crystal & system & method & remark & isotropic HFCC for lanthanum-139 [MHz] & ¹³⁹La dipolar hyperfine term A_dip (A∥ = A_iso + 2A_dip) [MHz] \\
\hline
A-type lanthanum sesquioxide & zirconium atom occupying a lanthanum lattice site next to a vacant oxygen site, charge +2, spin 1/2, on the O site with 4 La at a mean 2.39 Å, about C3v symmetry, nucleus: La with 7 O at 2.35 to 2.93 Å, 3.82 Å from the atom with the most spin, mean of 6 alike & DD-PBE0 on HSE06 geometries & hardly checked against measurements for such a metal; the orbital term is left out, and may be large; the isotropic part lacks core polarization & 10.9 & 0.28 \\